formula	symmetry	case	functional	remark	on-site force constant of Pt (softest direction) [eV/Å²]	on-site force constant of Pt (intermediate direction) [eV/Å²]	on-site force constant of Pt (stiffest direction) [eV/Å²]
hexagonal GaN	-	point defect Pt_Ga, charge state -1, 2 unpaired electrons	HSE06	its small supercell probably lowers the symmetry	8.4	8.6	12.2
4H-SiC	P63mc	interstitial Pt, 4H polytype, neutral	PBEsol	from a small supercell, whose images affect the defect strongly	13.0	30.7	48.3